compound; space group; system; theory; refractive index n at 589 nm with electron-hole interaction; lab value
wurtzite MgSe; P63mc; -1.2% biaxial strain in the (10-10) plane; G0W0+BSE; 2.240; unstrained MgSe (phase not stated): refractive index 2.44 (at 589 nm)